DFT results

Crystal	Case	Functional	Shortest nonbonded distance from Ge of the adsorbed species to H of the substrate surface [angstrom]	Largest change in Ge–H bond distance upon adsorption [angstrom]
GeH4 adsorbed on Si(100)-(2×1), with one NH2 and one H on each dimer, and every NH2 on the same side of the row	coverage 0.85 per nm², intact	r²SCAN+rVV10	3.00	0.005